First-principles data

With HSE06, we obtain for LiBa4Ta3O12 [Im-3m, cubic] a theoretical width of the largest electronic gap close to E_F of 4.452 eV and a theoretical E_gap (HOMO-LUMO) of 4.452 eV.

With r²SCAN, we obtain for the (11-20) surface of YAuSi [P-6m2] (4.3 Å film) a surface energy of 1.5 J/m^2.

Calculations on Sc2Zr2Se5S [Pm, monoclinic] with SevenNet-0 (machine-learned potential) yield a formation energy per atom of -1.5 eV atom⁻¹.

Calculations on an erbium-on-yttrium substitution (ErY) (6-fold site) in Y3CuO6 [P-1, triclinic] (1 out of 9) with HSE06 (remark: doubtful) yield a theoretical width of the largest electronic gap close to E_F of 3.151 eV.

Calculations on KNaTa2S6 [Cm, monoclinic] with PBEsol yield a D_calc of 4.611 g/cm^3, a mean nearest-neighbour distance of 2.471 Å, a cell length a of 8.830 Å, a length of lattice vector b of 8.863 Å, a lattice parameter c of 5.672 Å and a β (conventional cell) of 90.31 °.

Calculations on the (001) surface of Rh8Sn [I4/mmm] (5.8 Å film) with HSE06 (remark: doubtful: the k-mesh, or the interpolation on it, may be too coarse) yield a density of electronic states g(E) within roughly 0.2 eV on either side of the Fermi level of 0.968 states/eV per atom.

Calculations on a ruthenium-on-copper substitution (RuCu) in 3R β-CuCNS [R3m, rhombohedral] (1 out of 8) with r2SCAN+rVV10 yield a net spin magnetic moment per cell of 3 Bohr magnetons and a largest atomic spin magnetic moment of 1.641 Bohr magnetons.

Calculations on a neutral copper vacancy defect (VCu) in BaCu2Si [R-3m, rhombohedral] (periodic cell with 32 atoms) with vdW-DF-cx yield a density of electronic states g(E) within roughly 0.4 eV on either side of the Fermi level of 0.448 states/eV per atom.

Calculations on Pd substituting for Ni in W2RuNi [P4/mmm] (1 in 8) with SOGGA yield a substitutional energy of 0.1 eV.

With PBEsol, we obtain for a neutral copper vacancy defect (VCu) in ScPd4CuGa2 [P4/mmm, tetragonal] (periodic cell with 32 atoms) a density of electronic states g(E) within roughly 0.4 eV on either side of the Fermi level of 0.508 states/eV per atom.

Calculations on a (010)-oriented InAl4As3Sb2 surface [Imm2, orthorhombic] (6.3 Å thick film) with HSE06 yield a theoretical E_g (direct) of 0.905 eV.

Calculations on a germanium-on-tellurium substitution (GeTe) in 1T-TiTe2 [P-3m1, trigonal] (1 out of 18) with PET-OMat-S (machine-learned potential) (remark: doubtful: it includes the strain energy of another functional's geometry) yield a substitutional energy of 1.9 eV.